Simulation summary

Q: What does HSE06@PBE give for Al2InAs3 [C222] (uniaxial strain ε = -1.6% along [010])?
A: The calculated VBM–CBM gap is 1.82 eV.

Task: estimate the PBEsol result for Sr2ZrHfO6 [P4/mcc].
Answer: crystal density 6.609 g/cm3, mean nearest-neighbour distance 2.174 Å, a 5.726 Å and lattice parameter c 8.290 Å

Task: estimate the LDA result for fluorite HfH2 [Fm-3m] (remark: without LO-TO splitting).
Answer: maximum zone-center phonon frequency (no LO-TO splitting) 1310 cm^-1

Task: estimate the PBE result for NiIrMn6N2 [P4/mmm] (P = 5 GPa).
Answer: mean atomic volume 10.3 Å^3/atom

Task: estimate the PBEsol result for Pb3SnGe4 [Pmm2].
Answer: crystal density 6.981 g/cm3, mean nearest-neighbour distance 2.692 Å, a 4.426 Å, unit cell dimension b 8.846 Å, lattice parameter c 6.262 Å and Pb-site bond length averaged over the 4 nearest neighbours 2.726 Å

Q: What does MACE-MPA-0 (machine-learned potential) give for Al2CuTi3 [P2/m]?
A: The bulk elastic modulus is 118 GPa.

Task: estimate the PBE result for SnTl2Cl6 [Fm-3m] (+0.8% (110) biaxial strain) (remark: doubtful).
Answer: mh* (harmonic average over directions) 1.835 m_0

Task: estimate the PBEsol result for Sr2ZrTiO6 [Fm-3m] (-1% biaxial strain in the (111) plane) (remark: doubtful).
Answer: mh* (harmonic average over directions) 1.210 m_0

Task: estimate the PBE result for Ni2FeO4 [Fd-3m] (+0.8% (001) biaxial strain) (remark: doubtful).
Answer: crystal density 5.890 g/cm3, mean nearest-neighbour distance 1.861 Å, shortest center-to-vertex distance in the O coordination polyhedron 1.811 Å, longest O–neighbour distance in the first coordination sphere 2.006 Å and out-of-plane strain ε⊥ for the (001) orientation -1.342 %

Task: estimate the PBE result for Co8MoNbTa2 [P3m1] (+1.6% (0001) biaxial strain).
Answer: a 4.825 Å, lattice parameter c 7.609 Å, crystal density 11.07 g/cm3, mean nearest-neighbour distance 2.486 Å, shortest center-to-vertex distance in the Nb coordination polyhedron 2.758 Å and longest Nb–neighbour distance in the first coordination sphere 2.984 Å

Task: estimate the LDA (VWN) result for rhombohedral NbKO3 [R3m] (uniaxial strain ε = -2% along [0001]).
Answer: calculated VBM–CBM gap 2.27 eV

Q: What does PBEsol give for SnCs2Br3I3 [R3m] (-1% (11-20) biaxial strain)?
A: The mh* (harmonic average over directions) is 0.622 m_0, the E(ε) − E(0) is 0.603 meV atom⁻¹ and the average in-plane stress (σxx + σyy)/2 (tensile > 0) is -0.225 GPa.

Q: What does PBEsol give for ilmenite NaSbO3 [R-3] (remark: doubtful)?
A: The mh* (harmonic average over directions) is 4.402 m_0.

Q: What does PBE give for Gd3AlB [Pm-3m]?
A: The density of states N(E) averaged over approximately EF ± 0.2 eV is 1.107 states/eV per atom, the spin polarization ratio near the Fermi energy is -61.37 % and the largest atomic spin magnetic moment is 6.847 μB.

Q: What does PBEsol give for Pd2PtCoSi4 [Pm] (uniaxial strain ε = -1% along [010])?
A: The mean atomic volume is 13.8 Å^3/atom.

Task: estimate the PET-OMAD-S (machine-learned potential) result for LiSbTe2 [R-3m] (-3% (0001) biaxial strain).
Answer: mean atomic volume 26.3 Å^3/atom

When MgSe (zinc blende, F-43m) is measured, the band gap is 4.05 eV (300 K).
Task: estimate the HSE06@PBE result for rock salt MgSe.
Answer: calculated lowest direct band-gap energy E_dir 3.608 eV

Q: What does PW91 give for C15 Co2Zr (spin polarization neglected)?
A: The density of states N(E) averaged over approximately EF ± 0.2 eV is 1.300 states/eV per atom.

Task: estimate the rev-vdW-DF2 result for NiBNP [P-6m2] (constrained to the FeBNP lattice).
Answer: net spin moment 0.00 Bohr magnetons per atom

Task: estimate the PBE result for SnSi3Ge4 [Amm2] (-2% biaxial strain in the (010) plane).
Answer: mean atomic volume 23.1 Å^3/atom

Q: What does SevenNet-l3i5 (machine-learned potential) give for Ni2PdFe2Mn [Cm]?
A: The mean atomic volume is 12.5 Å^3/atom.

Q: What does PBE give for half-Heusler PtHfGe [F-43m] (remark: doubtful)?
A: The mean electronic dielectric constant ε∞ is 17.64 and the orientationally averaged refractive index in the long-wavelength limit is 4.199.

Q: What does PBE+U give for GaCoLa2O6 [R-3]?
A: The largest atomic spin magnetic moment is 0.000 μB.

Q: What does EAM (force field) give for NiCu2Al [R-3m]?
A: The mean atomic volume is 12.8 Å^3/atom.